Simulation summary

Within DD-r2SCAN, the complex formed by a C substitutional on Si and a N substitutional on O in α-quartz SiO₂ (energetically preferred configuration in each charge state) (remark: the supercell may bias an open shell's anisotropy; not checked against measurements) is found to have a dE_f/dε for biaxial strain in the (001) plane, tension positive, q = 0 of 101 meV/%, a rate of change of the formation energy with uniaxial-stress tensile strain along [100], q = 0, lowest value over orientations of 9 meV/% and a maximum ∂E_form/∂ε over orientations, uniaxial tension along [100] with lateral relaxation, charge state 0 of 70 meV/%.
The complex formed by a Si substitutional on Hf and a W substitutional on Hf in HfZrO₄ in Pc (ordered alloy, ground-state structure in each charge state) was studied in DD-r2SCAN (remark: the supercell may bias an open shell's anisotropy; not checked against measurements), where its dE_f/dε for biaxial strain in the (001) plane, tension positive, q = 0 equals -74 meV/% and its ∂E_form/∂ε for [100] uniaxial loading with free lateral relaxation, tensile strain positive, charge 0 equals -64 meV/%.